Simulation summary

Q: What does PBE+D3 give for Zn3CdMg2O6 (#8)?
A: The alloy formation enthalpy from the R3m parent compounds MgZnO2 and CdZnO2 is -10.25 meV atom⁻¹.